DFT results

formula, system, functional, remark, total magnetic moment in charge state 0 [Bohr magnetons]
alpha-quartz O₂Si, pair made of Al on the Si site and C on the O site, DFT-HSE06, Al_Si–C_O(0) is lower with its parts further apart, 1